Sr₂CaF₆ (P3̄m1, trigonal) by r2SCAN+rVV10 => incompressibility 81 GPa